Computed values

Compound & Symmetry & Theory & Remark & Mixing energy relative to ZrSiS and HfSiS in the P4/nmm structure [meV per atom] \\
\hline
HfZrSi2S2 & Imma & LDA (VWN) & doubtful: it includes the strain energy of another functional's geometry & 0.350 \\
Hf3ZrSi4S4 & I4mm & DFT (r2SCAN) & doubtful: it includes the strain energy of another functional's geometry & 0.467 \\